DFT results

HSE06 run on Cs2Hg3S8Ti2 (space group P-1, #2) finished: energy of formation = -1.0 eV per atom
WC run on IrO4Ru (space group Cmmm, #65), 1/1 SL (remark: doubtful: it includes the strain energy of another functional's geometry) finished: energy of formation = -1.0 eV per atom
SevenNet-l3i5 (machine-learned potential) run on AlGd3O (space group P-4m2, #115) finished: energy of formation = -1.4 eV per atom
r2SCAN run on As5Mo6P (space group P-62m, #189) finished: energy of formation = -0.3 eV per atom
r2SCAN run on B2CrW (space group Amm2, #38) finished: energy of formation = -0.4 eV per atom
r2SCAN run on C3Nb2W (space group Cm, #8) finished: energy of formation = -0.2 eV per atom
PBEsol run on Al3CuNiRu (space group Amm2, #38) finished: energy of formation = -0.4 eV per atom
PBEsol run on AlAsGa2Sb2 (space group Imm2, #44) finished: energy of formation = -0.2 eV per atom
MACE-MPA-0 (machine-learned potential) run on Ge2NiPtZr2 (space group R3m, #160) finished: energy of formation = -0.9 eV per atom
TPSS run on Al2BGaP4 (space group P3m1, #156) finished: energy of formation = -0.3 eV per atom
MACE-MPA-0 (machine-learned potential) run on BePb2S3 (space group Immm, #71) finished: energy of formation = -0.4 eV per atom
SOGGA run on FePt2Zn (space group P4/mmm, #123) finished: energy of formation = -0.4 eV per atom
r2SCAN run on HfN4Ru3 (space group Pm-3m, #221) (remark: doubtful: two programs disagree under PBEsol) finished: energy of formation = 0.0 eV per atom
WC run on Al2Au3GaSe6 (space group C2/m, #12) (remark: doubtful: it includes the strain energy of another functional's geometry) finished: energy of formation = -0.4 eV per atom
HSE06 run on Ba3S4Sn (space group Pmm2, #25) finished: energy of formation = -1.8 eV per atom
rVV10 run on S5SeTi3 (space group R3, #146) finished: energy of formation = -1.4 eV per atom
WC run on ReRh2 (space group Immm, #71) finished: energy of formation = -0.1 eV per atom
HSE06 run on NaO3Ru (space group R-3c, #167) finished: energy of formation = -1.2 eV per atom
HSE06 run on Ru5W (space group P-62m, #189) finished: energy of formation = 0.0 eV per atom
PET-OMat-S (machine-learned potential) run on Mg2NiZn (space group Fm-3m, #225) finished: energy of formation = -0.1 eV per atom
r2SCAN run on Cd2HgS2Se (space group I-4m2, #119) finished: energy of formation = -0.6 eV per atom
r2SCAN run on CaZnAl (space group P-62m) finished: energy of formation = -0.3 eV per atom
r²SCAN+rVV10 run on Ga4S3Te (space group P3m1, #156) finished: energy of formation = -0.7 eV per atom
PBEsol run on GaMg3N (space group Pm-3m, #221) finished: energy of formation = -0.4 eV per atom
PET-OMat-S (machine-learned potential) run on NbIr3 (space group P63/mmc) finished: energy of formation = -0.6 eV per atom
PET-OMat-S (machine-learned potential) run on Ge3Nb2 (space group I4/mmm, #139) finished: energy of formation = -0.2 eV per atom
LDA run on Cs3Rb5S4 (space group Pm, #6) finished: energy of formation = -1.1 eV per atom
optPBE-vdW run on BIn3P2Sb2 (space group Pmm2, #25) finished: energy of formation = 0.2 eV per atom
r2SCAN run on AsLa2Se (space group Pmmn, #59) finished: energy of formation = -2.1 eV per atom
optB88-vdW run on SnS (stannous sulfide) (space group P3m1, #156) (remark: doubtful: it relaxed to a cell whose proportions differ from the given one's by over 8%) finished: energy of formation = -0.6 eV per atom [experiment: SnS (Pnma): formation enthalpy -100 kJ/mol (298 K)]
MACE-MPA-0 (machine-learned potential) run on Ca2P2O7 (dicalcium pyrophosphate) (space group C2/m, #12) finished: energy of formation = -2.9 eV per atom [experiment: Ca2P2O7 (phase not stated): formation enthalpy -3333.4 kJ/mol (298 K)]
PBEsol run on Li5Pd (space group P-62m) finished: energy of formation = -0.2 eV per atom